* Li2CoF4 in C2/m: r²SCAN+U electrons per atom (filled shells, Co 3d) 7.2, band centre from the valence band top (filled shells, Co 3d) -2.23 eV, electrons per atom (filled shells, F 2p) 5.8, band centre from the valence band top (filled shells, F 2p) -3.95 eV
* Bi2Ga2Cr2O9 in Pbam: r²SCAN+U electrons per atom (filled shells, Ga 4p) 0.8, band centre from the valence band top (filled shells, Ga 4p) -4.47 eV, electrons per atom (filled shells, Cr 3d) 4.1, band centre from the valence band top (filled shells, Cr 3d) -2.27 eV, electrons per atom (filled shells, O 2p) 5.0, band centre from the valence band top (filled shells, O 2p) -3.51 eV
* Ir3PdAl4 in P4/mmm: DFT-r2SCAN electrons per atom (filled shells, Ir 5d) 8.2, band centre from the Fermi level (filled shells, Ir 5d) -3.95 eV, electrons per atom (filled shells, Pd 4d) 9.3, band centre from the Fermi level (filled shells, Pd 4d) -4.60 eV, electrons per atom (filled shells, Al 3p) 2.1, band centre from the Fermi level (filled shells, Al 3p) -5.41 eV
* Sr3CuGe2 in Pnma: DFT-r2SCAN electrons per atom (filled shells, Cu 3d) 9.8, band centre from the Fermi level (filled shells, Cu 3d) -2.77 eV, electrons per atom (filled shells, Ge 4s) 1.7, band centre from the Fermi level (filled shells, Ge 4s) -7.68 eV, electrons per atom (filled shells, Ge 4p) 4.0, band centre from the Fermi level (filled shells, Ge 4p) -1.18 eV
* NiCuBi in P4/nmm: DFT-r2SCAN electrons per atom (filled shells, Ni 3d) 9.0, band centre from the Fermi level (filled shells, Ni 3d) -1.67 eV, electrons per atom (filled shells, Cu 3d) 9.8, band centre from the Fermi level (filled shells, Cu 3d) -2.95 eV, electrons per atom (filled shells, Bi 6s) 1.8, band centre from the Fermi level (filled shells, Bi 6s) -11.23 eV
* BaMgAu2Ga in I-4m2: DFT-r2SCAN electrons per atom (filled shells, Ba 5p) 6.0, band centre from the Fermi level (filled shells, Ba 5p) -13.78 eV, electrons per atom (filled shells, Au 5d) 9.7, band centre from the Fermi level (filled shells, Au 5d) -4.94 eV, electrons per atom (filled shells, Ga 4s) 1.6, band centre from the Fermi level (filled shells, Ga 4s) -6.07 eV
* Yb4Bi3 in I-43d: r²SCAN+rVV10 electrons per atom (filled shells, Yb 5d) 1.6, electrons per atom (filled shells, Yb 4f) 13.7, band centre from the Fermi level (filled shells, Yb 4f) -0.42 eV, electrons per atom (filled shells, Bi 6s) 1.4, band centre from the Fermi level (filled shells, Bi 6s) -10.76 eV, electrons per atom (filled shells, Bi 6p) 3.7
* Pd2CuZn in P4/mmm: DFT-r2SCAN electrons per atom (filled shells, Pd 4d) 9.5, band centre from the Fermi level (filled shells, Pd 4d) -3.10 eV, electrons per atom (filled shells, Cu 3d) 9.8, band centre from the Fermi level (filled shells, Cu 3d) -2.28 eV, electrons per atom (filled shells, Zn 3d) 10, band centre from the Fermi level (filled shells, Zn 3d) -7.34 eV
* LaNiRhGe2 in P4/nmm: DFT-r2SCAN electrons per atom (filled shells, La 5d) 2.2, band centre from the Fermi level (filled shells, La 5d) -2.91 eV, electrons per atom (filled shells, La 4f) 0.2, band centre from the Fermi level (filled shells, La 4f) -1.98 eV, electrons per atom (filled shells, Ni 3d) 8.9, band centre from the Fermi level (filled shells, Ni 3d) -2.09 eV
* Hg3SiS2F6 in P-3m1: r²SCAN+rVV10 electrons per atom (filled shells, F 2p) 5.7, band centre from the valence band top (filled shells, F 2p) -1.98 eV
* In7GeIrO8 in F-43m: DFT-r2SCAN electrons per atom (filled shells, Ge 4p) 1.0, band centre from the valence band top (filled shells, Ge 4p) -5.19 eV, electrons per atom (filled shells, Ir 5d) 8.2, band centre from the valence band top (filled shells, Ir 5d) -1.22 eV, electrons per atom (filled shells, O 2p) 4.9, band centre from the valence band top (filled shells, O 2p) -3.80 eV
* Ta2RhAl3 in P63/mmc: DFT-r2SCAN electrons per atom (filled shells, Ta 5d) 4.0, band centre from the Fermi level (filled shells, Ta 5d) -1.85 eV, electrons per atom (filled shells, Rh 4d) 8.4, band centre from the Fermi level (filled shells, Rh 4d) -3.13 eV, electrons per atom (filled shells, Al 3p) 2.3, band centre from the Fermi level (filled shells, Al 3p) -3.73 eV
* FrNbSe3 in P63mc: r²SCAN+rVV10 electrons per atom (filled shells, Nb 4d) 3.9, electrons per atom (filled shells, Se 4p) 4.5, band centre from the valence band top (filled shells, Se 4p) -2.40 eV
* Pt2AgIn in P4/mmm: DFT-r2SCAN electrons per atom (filled shells, Pt 5d) 9.1, band centre from the Fermi level (filled shells, Pt 5d) -2.90 eV, electrons per atom (filled shells, Ag 4d) 9.8, band centre from the Fermi level (filled shells, Ag 4d) -4.84 eV, electrons per atom (filled shells, In 5s) 1.2, band centre from the Fermi level (filled shells, In 5s) -6.30 eV
* Rb2Np(PO4)2 in P-3: r²SCAN+U electrons per atom (filled shells, P 3p) 1.0, band centre from the valence band top (filled shells, P 3p) -5.37 eV, electrons per atom (filled shells, O 2p) 5.0, band centre from the valence band top (filled shells, O 2p) -3.11 eV
* Na2BeB2O5 in C2/c: DFT-r2SCAN electrons per atom (filled shells, B 2p) 1.1, band centre from the valence band top (filled shells, B 2p) -4.12 eV, electrons per atom (filled shells, O 2p) 5.0, band centre from the valence band top (filled shells, O 2p) -2.37 eV